Calculated properties

crystal, space group, case, theory, remark, result
cleavage of the Al–P bond by H₃PO₄ in water for the Al(OH)₂(H₂O)-PH₂ cluster model of AlP, -, "3 further explicit waters, etchant at 1 mol/L, a path on which the metal first binds the new group", ωB97M-V/C-PCM//B3LYP-D4, "this method missed its lab check; the change with temperature is unreliable; the metal has fewer neighbors than in many solids, so may react far more easily than its film; the metal may hold too few waters; ωB97M-V's barriers on metals are below measured ones", base-10 logarithm of the per-bond Eyring rate in s⁻¹ at 80 °C and an etchant concentration of 1 mol L⁻¹ 7.9; base-10 logarithm of the per-bond Eyring rate in s⁻¹ at 160 °C and an etchant concentration of 1 mol L⁻¹ 8.8
ordered Hf₀.₅Zr₀.₅O₂, P2₁, "cobalt at an interstitial site, an ordered alloy", DD-RSH-CAM, a lower state may be missing; less sure for a partly filled d or f shell; this method missed its lab check, charge-state transition level (3+/2+) referenced to the VBM 1.25 eV; charge-state transition level (3+/2+) under the CBM 5.47 eV; charge-state transition level (2+/+) referenced to the VBM 4.43 eV; charge-state transition level (2+/+) under the CBM 2.29 eV; charge-state transition level (-/2-) referenced to the VBM 6.01 eV; charge-state transition level (-/2-) under the CBM 0.71 eV
amorphous Ga₂O₃, -, "O atom (bonded to 3 Ga; 1.60 Å from the defect) at an O vacancy holding two H (charge +2; as one H on metal and a hydroxyl; the missing O was bonded to 3 Ga; nearest metals Ga at 1.7 Å, Ga at 2.1 Å, Ga at 2.9 Å, Ga at 3.3 Å and Ga at 3.4 Å)", LAK on r²SCAN geometries, "such values missed their lab check; a learned potential made the glass; the sign means little, as η is near 1", nuclear quadrupole coupling constant C_Q of ¹⁷O -3.69 MHz
Pb2ZrTiO6, R3m, Ir on Ti's site, r²SCAN with HSE06 band edges, "spin-orbit coupling matters here, and is left out; less sure for a partly filled d or f shell; a charge may not be stable; the host's gap is unsure", charge-state transition level (3+/2+) referenced to the VBM 0.29 eV; charge-state transition level (3+/2+) under the CBM 3.59 eV
amorphous indium gallium zinc oxide with an atomic ratio of In:Ga:Zn = 3:1:2, -, "In atom (bonded to 6 O; 3.83 Å from the defect) at an O vacancy holding one H (charge -1; as H on metal; the missing O was bonded to 1 In and 2 Zn; nearest metals Zn at 1.8 Å, In at 1.9 Å, Zn at 1.9 Å, In at 3.1 Å and Ga at 3.5 Å)", DFT (r2SCAN), "not checked against measurements; a learned potential made the glass; it may ionize in a larger cell; metals trap two of the electrons, and in HSE06 such forms are almost never as stable as charge +1; without the cell's charged background, about 0.2 eV higher per unit of positive charge; with the core hole its sign may differ", "In 1s binding energy shift in the initial-state approximation, relative to the In mean in the pristine film -0.21 eV; In 1s binding energy shift in the initial-state approximation, relative to the same atom without the defect 0.03 eV"
α-quartz silicon dioxide, -, "vacancy–arsenic defect pair (Va_Si–As_Si), in its lowest form at each charge", DD-r²SCAN, depends on the cell's size; not checked against measurements, defect relaxation volume for q = 0 -8.5 Å³
diamond cubic silicon, Fd3̄m, "tin–platinum defect pair (Sn_Si–Pt_Si), charge -1, spin 1/2, about C1 symmetry, nucleus: Si with 4 Si at 2.35 to 2.37 Å, 3.86 Å from the atom with the most spin", DD-PBE0 on HSE06 geometries, "sensitive to the k-mesh; rough, as it's sensitive to the k-mesh; the isotropic part lacks core polarization", isotropic hyperfine interaction with the ²⁹Si nucleus -24.7 MHz; anisotropic ²⁹Si hyperfine constant b (A∥ = a + 2b) -2.95 MHz
amorphous Ga-Zn-O with Ga:Zn = 2:1, -, "Ga atom (bonded to 4 O; 3.73 Å from the defect) at interstitial H (charge -1; as H on metal; nearest metals Ga at 1.5 Å, Ga at 2.6 Å, Ga at 2.8 Å, Ga at 3.1 Å and Zn at 3.1 Å)", HSE06 on r²SCAN geometries, such values missed their lab check; a learned potential made the glass; usually not the lowest form at this charge; includes a lasting rearrangement of the glass, ⁷¹Ga C_Q 16.6 MHz
wurtzite GaN, P63mc, "Ca on Ga's site next to S on N's site, charge +1, spin 1/2, about Cs symmetry, nucleus: Ga with 4 N at 1.92 to 1.95 Å, 1.95 Å from the atom with the most spin, mean of 2 alike", PBEsol on HSE06 geometries, the isotropic part lacks core polarization, Fermi contact term for ⁶⁹Ga -58.8 MHz; dipolar hyperfine coupling T(⁶⁹Ga) (A∥ = A_iso + 2T) 2.24 MHz
reaction MoCp2Cl2* + O* → Mo(cyclo[CCHCHCHCH])CpCl2* + OH* on Mo(110) precovered with 9.1 O per nm², -, 1.75 nm² cell, rev-vdW-DF2, "the barrier may be far too high, as the path may not begin at the reactant's lowest pose", "d(C–H) at the transition state for the bond being cleaved 1.40 Å; transition-state H–O distance for the bond being formed 1.24 Å; absolute value of the transition-state imaginary frequency, frozen slab 1118 cm-1; Q_ads^TS (Bader, net) -1.61 e; ZPVE correction to the forward barrier height -0.26 eV"
single Ag adatom on the Zr(0001) surface, -, -, DFT (PBEsol), -, distance to the closest Zr atom at the transition state for the easiest surface hop 2.78 Å; elevation above the unadsorbed surface's outermost atom at the activated state of the easiest hop 2.09 Å; adatom spin moment magnitude (Hirshfeld) at the lowest-barrier hopping saddle point 0.00 μB
amorphous indium gallium zinc oxide with an atomic ratio of In:Ga:Zn = 3:1:1, -, "O atom (bonded to 2 In, 1 Ga and 1 Zn at 1.92 to 2.21 Å), defect-free, quenched sample 6", DFT (r2SCAN), such values missed their lab check; a learned potential made the glass, nuclear quadrupole coupling constant C_Q of ¹⁷O 1.75 MHz; EFG tensor asymmetry 0.67
cubic diamond (carbon), -, "substitutional chromium atom, charge 0, spin 1, about Td symmetry, nucleus: C with 4 C at 1.54 to 1.56 Å, 2.96 Å from the atom with the most spin, mean of 12 alike", r²SCAN on HSE06 geometries, in a test radical the isotropic part was over 25% off the all-electron value, A_iso(¹³C) -0.96 MHz; ¹³C anisotropic hyperfine parameter b (A∥ = a + 2b) 0.79 MHz
Mg 3-atom cluster supported on TiN(111) with a complete O layer occupying the next layer of N sites, -, unreacted with the surface, RPBE, the same calculation in r2SCAN+rVV10 missed its lab check; an idealized termination, energy change on going from the flat-lying to the heaped or upright form 1.14 eV
B diffusion along the Σ9 (221)[1-10] symmetric tilt grain boundary in bcc W, -, -, DFT (r2SCAN), this method missed its lab check, "activation energy for diffusion along [11̄0] (including any defect formation energy) 1.29 eV; activation energy for diffusion along [114̄] (including any defect formation energy) 2.48 eV; change in diffusion activation energy from bulk to boundary (direction of lowest activation energy) -0.41 eV; E_a,gb(min) − E_a,bulk + ΔE_seg -3.88 eV"
reaction Ni(tmeda)Cl2* → Ni(tmeda)Cl* + Cl* on Ni/Si-terminated NiSi(111) precovered with 2.6 N(CH3)2 per nm², -, "1.54 nm² cell, tmeda: tetramethylethylenediamine", optB88-vdW//rev-vdW-DF2, "the same calculation in rev-vdW-DF2 missed its lab check on clean surfaces' barriers; an adsorbed state may be short-lived; the barrier may be too high, as the path starts above the reactants' lowest state", activation energy (E_a) relative to the adsorbed reactant state 0.57 eV
Si–O bond cleavage in the aluminum silicate cluster model SiF₃–OAl(OH)₂(H₂O) by F⁻ in aqueous solution, -, "3 further explicit waters, etchant at 1 mol/L, an alternative to the lowest path found, associative path", ωB97M-V/SMD//B3LYP-D4, "this method missed its lab check; the metal has fewer neighbors than in many solids, so may react far more easily than its film; the metal may hold too few waters; forms with a further bridge, which can be much lower, were left out", activation free energy at 25 °C (largest rise from the reactants or any earlier minimum) 39.3 kJ mol⁻¹
otherwise H-covered Si(110), -, "reaction Ga(CH3)2* + H* → GaCH3* + CH4(g) (elimination from an adsorbed fragment; the group's CH3 leaves with the other site's H) at two bonded surface atoms (Ge-Ga(CH3)2 and Ge-H), 1.25 nm² cell", HSE06-D3(BJ)//r²SCAN+rVV10 with a CCSD(T) cluster correction, not checked against measurements, "ΔE_rxn (to separated products) 0.87 eV; energy of reaction to the adsorbed products, without desorption 0.70 eV; gaseous product desorption energy 0.17 eV"
amorphous In-Ga-O with In:Ga = 1:5, -, "H atom (neighbours Ga at 1.52 Å (which has 3 O); nearest O at 2.38 and 2.65 Å; H at 2.13 Å) at an O vacancy holding two H (charge 0; as two H on metals; the missing O was bonded to 3 Ga; nearest metals Ga at 1.9 Å, Ga at 1.9 Å, Ga at 2.1 Å, Ga at 3.1 Å and Ga at 3.6 Å)", DFT (r2SCAN), "such values missed their lab check, which had only other elements; a learned potential made the glass", nuclear quadrupole coupling constant C_Q of ²H 0.088 MHz; EFG tensor asymmetry 0.10
SiBr₂Cl₂ + HCl → SiBrCl₃ + HBr (gas-phase protonolysis), -, -, ωB97X-D3(BJ), -, "Δ‡S at 298 K and 1 bar (singlet PES, referenced to separated reactants) -139.8 J/(mol K); ZPE contribution to ΔH‡ relative to the separated reactants on the singlet surface -1.2 kJ mol⁻¹"
amorphous HfO₂ film on amorphous InGaZnO₄, -, "added F atom (bonded to 1 In at 2.11 Å, 1 Zn at 2.13 Å and 1 Hf at 2.72 Å; 0.9 Å into the amorphous InGaZnO4 from the interface) at an O vacancy with added F (charge +1; 0.9 Å into the amorphous InGaZnO4 from the interface) in a stack", HSE06 ΔSCF, atoms' shifts narrowly missed their lab check; one small model of the interface; includes a wider rearrangement of the stack, "F 1s peak position (binding energy, amorphous InGaZnO₄ VBM at zero, calibrated to one experimental peak) 681.46 eV"
aqueous etching reaction in which HF acts with H₃PO₄ to split the Si–N bond of Si(NH₂)F₂-N(SiH₃)₂ (a model cluster for Si3N4), -, "3 further explicit waters, etchant at 1 mol/L, its parts already together, associative path", ωB97M-V/SMD//B3LYP-D4, "this method missed its lab check; the change with temperature is unreliable; another of the molecules may react from a side branch more easily; rough, as its top isn't a saddle; ωB97M-V's Si-N barriers are far below those from measured etch rates", activation free energy at 80 °C (largest rise from the reactants or any earlier minimum) 38.1 kJ mol⁻¹; decadic logarithm of the Eyring–Polanyi rate per bond in s⁻¹ at 80 °C with the pre-formed etchant complex at 1 mol dm⁻³ 7.2; activation free energy at 160 °C (largest rise from the reactants or any earlier minimum) 53.7 kJ mol⁻¹; decadic logarithm of the Eyring–Polanyi rate per bond in s⁻¹ at 160 °C with the pre-formed etchant complex at 1 mol dm⁻³ 6.5
shorted capacitor of monoclinic (P21/c) HfO2 (001) between RuAl(110) electrodes, -, "8 cation planes thick, clamped to the polar phase's lattice, twofold axis a along the polar phase's long axis, CsCl-type RuAl strained to fit the film, abrupt single-domain model", r²SCAN+rVV10, not checked against measurements, "out-of-plane zero-field polarization of the structure at the film center, relative to cubic fluorite 0.5 μC cm⁻²; D (mid-film) 0.6 μC cm⁻²; strain normal to the interface at the film's mid-thickness, taking bulk with the same in-plane lattice as zero 0.2 %"
MgZnO2 (Pmc21) with Ga on 6.25% of the Mg sites (1.3×10²¹ cm⁻³), -, "ordered alloy, periodic array of neutral dopants, at the undoped r2SCAN lattice, no spin-orbit coupling", TASK on r²SCAN geometries, the same calculation in HSE06 missed its lab check, "calculated bandgap shift upon doping, measured between the host-like band edges -0.218 eV"
amorphous In-Ga-O with In:Ga = 1:2, -, "O atom (bonded to 3 Ga at 1.84 to 2.00 Å), defect-free, quenched sample 5", HSE06 on r²SCAN geometries, such values missed their lab check; a learned potential made the glass, nuclear quadrupole coupling constant C_Q of ¹⁷O 5.34 MHz
undercoordinated C atom with three Si neighbours near the interface of 4H-SiC/SiO₂ on the polar faces of the 4H-SiC, -, "0.8 Å into the 4H-SiC from interface 2, the C face, (000-1), of 4H-SiC against SiO2, total charge 0, reaction: C-H + HCl → C-Cl + H2", r²SCAN+rVV10, one path at one site in one model; an end point may not be fully relaxed; the products have a lower arrangement; not checked against measurements, "back-reaction barrier, E_b,rev 1.38 eV"
germanium-I, -, "nitrogen–carbon defect pair (N_Ge–C_Ge), net spin 1 μB at charge -2 and 0 μB at charge -3", DFT (r2SCAN), it has rearranged away from the named sites; one charge is never the lowest (negative U); depends on the cell's size; one charge would lose its carrier to a band; this method missed its lab check, charge-state transition level (2-/3-) referenced to the VBM 0.48 eV; charge-state transition level (2-/3-) under the CBM -0.03 eV
4H-silicon carbide, P6₃mc, "gold replacing silicon, 4H polytype, charge +1, spin 1, on the hexagonal site of Si, about Cs symmetry, nucleus: C with 4 Si at 1.88 to 1.89 Å, 2.92 Å from the atom with the most spin", hybrid DFT (HSE06), the ground state is unsure, A_iso(¹³C) 6.08 MHz; ¹³C anisotropic hyperfine parameter b (A∥ = a + 2b) 1.81 MHz; Voronoi atomic spin population ρ 0.032 electrons; net s-electron spin within the atom's projector augmented-wave sphere 0.002 electrons; PAW-sphere p spin population of the atom 0.018 electrons
the product complex of the gas-phase protolysis Pt(OH)F5 + H2O → Pt(OH)2F4 + HF, -, triplet, ωB97X-D3(BJ), -, "entropy relative to the separated reactants at 298 K and 1 bar -137.3 J/(mol K); F–H bond length for the shorter additional bond between the two reactants 1.53 Å; F–H Mayer bond order (shorter extra bond linking the reactants) 0.14; F–H bond length for the longer additional bond between the two reactants 1.57 Å; Mayer BO (F-H, longer additional reactant–reactant bond) 0.14; overall charge on the first reactant's atoms by Hirshfeld (stockholder) partitioning -0.31 e"
amorphous indium gallium zinc oxide with an atomic ratio of In:Ga:Zn = 5:1:3, -, "O atom (bonded to 1 In, 1 Ga and 2 Zn; 3.05 Å from the defect) at an O vacancy with one H 3.0 Å away (charge -1; as H on metal; the missing O was bonded to 1 Ga and 2 Zn; the metals nearest to the vacant site are Ga at 1.6 Å, Zn at 1.7 Å, Zn at 2.0 Å, Zn at 3.0 Å and Zn at 3.2 Å)", DFT (r2SCAN), "not checked against measurements; a learned potential made the glass; it may ionize in a larger cell; metals trap two of the electrons, and in HSE06 such forms are almost never as stable as charge +1; without the cell's charged background, about 0.2 eV higher per unit of positive charge; with the core hole its sign may differ", "O 1s binding energy shift in the initial-state approximation, relative to the O mean in the pristine film -0.04 eV; O 1s binding energy shift in the initial-state approximation, relative to the same atom without the defect 0.05 eV"
Br-exchanged hydroxylated monoclinic HfO₂(1̄11) slab with 2.3 terminal and 2.3 bridging OH nm⁻² and 0.8 Br nm⁻² in place of OH, -, "recoil ejection of Br from the surface, kick along the outward normal to the Br atom, which has 3 Br-Hf bonds to the surface and is outermost, 1.31 nm² cell at 0 K", HSE06 on r²SCAN geometries, not checked against measurements, vertical dissociation energy for removing a neutral bromine atom at fixed geometry 4.92 eV
rhombohedral perovskite lanthanum aluminum oxide, -, "copper replacing aluminum, net spin 1 μB at charge -1 and 0 μB at charge -2", hybrid DFT (HSE06), -, charge-state transition level (-/2-) referenced to the VBM 4.27 eV; charge-state transition level (-/2-) under the CBM 1.19 eV